Computed values

## an O vacancy with added H near the interface of amorphous HfO2 on amorphous In2O3, 2.0 Å into the amorphous HfO2 from interface 1
r²SCAN results
remark: one site in one model; shallow levels aren't counted; the passivant doesn't stay bonded at the defect
equilibrium charge state over the entire bandgap of amorphous In2O3: 3 e